## zinc silicate-II, Pt_Si, 1 in 4
TASK results
calculated widest gap near the Fermi level: 1.138 eV
calculated gap between filled and empty levels: 1.138 eV
observed: undoped Zn2SiO4 (willemite, R-3): band gap 5.4 eV

## monoclinic Ta3Nb8 in C2/m, monoclinic
HSE12 results
calculated band gap: 0.00 eV

## tetragonal CaZn2GaAl in I-4m2, tetragonal, Mg_Zn, 1 in 10
HSE06 results
substitution energy: 0.75 eV

## K2AgNiBr6 in R-3, (10-10) surface, 6.3 Å film
HSE06 results
largest spin moment on one atom: 1.748 μB

## tetragonal Ir4Cu in I4/m, tetragonal, Ag_Cu, 1 in 8
vdW-DF-cx results
density of states within about 0.4 eV of the Fermi level: 0.947 states/eV per atom

## orthorhombic RbAu2PSe4(010) surface in I222, orthorhombic, 16.0 Å film
GAM results
ionization potential: 5.09 eV

## tetragonal Mg4GaSn5(110) surface in P4/mmm, tetragonal, 9.4 Å film
LDA results
work function: 4.20 eV

## rhombohedral Pd3Te4 in R-3m, rhombohedral
PET-OMAD-S (machine-learned potential) results
volume: 22.8 Å³ per atom

## monoclinic MgLaCu2Ga2 in C2/m, monoclinic, neutral La_Cu, 24-atom cell
r2SCAN results
mean outward shift of the defect site's first shell of neighbours: 0.082 Å
largest shift of a host atom: 0.258 Å

## tavorite LiFeSO4F in P-1, V substituting for S, 1 in 4
PBEsol results
remark: doubtful
net spin moment of the cell: 0.023 μB
largest spin moment on one atom: 3.546 μB

## kotoite-type Mn3B2O6, S_O (site 1 of 2), 1 in 24
HSE06 results
remark: not the ground state
substitution energy: 3.84 eV

## orthorhombic CuTl2PbN6O12 in Fmmm, orthorhombic, neutral Cu_Tl, 44-atom cell, from the pure elements
r2SCAN results
formation energy: 2.18 eV

## tetragonal Rb4OBr2(001) surface in I4/mmm, tetragonal, 8.5 Å film
HSE06 results
calculated band gap: 2.00 eV

## tetragonal lithium phosphate in I-42m, tetragonal
r2SCAN results
mean electron effective mass: 0.62 electron masses

## IrRh2Al8 in P1
PBEsol results
density of states within about 0.4 eV of the Fermi level: 0.329 states/eV per atom

## hexagonal WMoCrC3 in P-6, hexagonal, Ti_Cr, 1 in 6
PET-OMat-S (machine-learned potential) results
substitution energy: -0.75 eV

## hexagonal Hf3GaN2 in P6_3/mmc, hexagonal
r2SCAN results
density of states within about 0.4 eV of the Fermi level: 0.339 states/eV per atom

## hexagonal YCu4Ga6 in P-6m2, hexagonal, Cd_Ga (12-fold site), 1 in 18
HSE12s results
density of states within about 0.4 eV of the Fermi level: 0.273 states/eV per atom

## Y3AgGa12 in P4/mmm, neutral Ga vacancy (site 1 of 5), 32-atom cell
r2SCAN results
density of states within about 0.4 eV of the Fermi level: 0.338 states/eV per atom

## YAlO3, (010) film, about 11 Å thick (on the ordered crystal's own axes)
vdW-DF3-opt1 results
electron affinity: 2.71 eV

## tetragonal diplatinum silicide in I4/mmm, tetragonal, Ga_Pt, 3.12% Ga
PBEsol results
density of states within about 0.4 eV of the Fermi level: 0.311 states/eV per atom

## rhombohedral Tl2InBiBr6 in R3, rhombohedral, neutral H_i, 30-atom cell
r2SCAN results
net spin moment of the cell: 1 μB
largest spin moment on one atom: 0.295 μB

## Nb3VRh4In2 in Amm2
r2SCAN results
density: 9.827 g/cm³
mean distance to the nearest neighbour: 2.684 Å
lattice constant a: 4.431 Å
lattice constant b: 4.432 Å
lattice constant c: 16.70 Å
mean distance from V to its 8 nearest neighbours: 2.710 Å

## hexagonal TiCrIr6 in P-6m2, hexagonal, Au_Ir (site 2 of 2), 1 in 18
PBEsol results
substitution energy: 1.19 eV

## trigonal cesium antimony chloride in P-3m1, trigonal, Cd_Sb, 16.7% Cd
HSE06 results
calculated gap between filled and empty levels: 0.000 eV

## tetragonal In4NAs3 in P-4m2, tetragonal, neutral N_i, 32-atom cell
HSE06 results
remark: doubtful: the moment doesn't fit the electron count, so bands are partly filled on this k-mesh
calculated gap between filled and empty levels: 0.000 eV
net spin moment of the cell: 1.25 μB
largest spin moment on one atom: 0.296 μB

## orthorhombic silver gallium oxide in Pna2_1, orthorhombic, S_O (3-fold site), 1 in 16
HSE06 results
calculated widest gap near the Fermi level: 1.411 eV
calculated gap between filled and empty levels: 1.411 eV
observed: undoped AgGaO2 (β, cristobalite structure, Pna21): band gap 2.18 eV

## HfTi2In in P4/mmm, Pb substituting for In, 1 in 8
r2SCAN results
lattice constant a: 4.271 Å
lattice constant c: 4.212 Å
mean distance from the doped site to its 12 nearest neighbours: 3.021 Å
change in volume per atom: 0.297 %

## monoclinic tin sesquioxide in C2/m, monoclinic, freestanding sheet, 1 layer
HISS results
electron affinity: 3.02 eV

## trigonal W2RuNi2Si4 in P3m1, trigonal
r2SCAN results
volume: 14.7 Å³ per atom

## YFe2Ge2 in I4/mmm
PBEsol results
volume: 15.5 Å³ per atom

## monoclinic Sr2AgCuBiAs in Cm, monoclinic
PBEsol results
volume: 25.6 Å³ per atom